Computed values

Formula, System, Theory, Remark, log10 of the relative uptake rate on Mo(110) versus SiO₂ at 150 °C, log10 of the relative uptake rate on Mo(110) versus SiO₂ at 250 °C, log10 of the relative uptake rate on Mo(110) versus SiO₂ at 350 °C
clean Mo(110) vs. amorphous SiO₂ with 4.1 OH/nm², "initial uptake of trimethylaluminium with no inhibitor, precursor at 10 Pa", transition-state theory on rev-vdW-DF2//r2SCAN+rVV10 (no better than guessing on published processes), "this method missed its lab check on sticking probabilities; first steps on ideal surfaces, not a film's selectivity; one patch of a glass that a learned potential made; the slab has a lower form; this approach missed its lab check on selectivity; uptake on Mo(110) may be too high", 0.0, 0.0, 0.0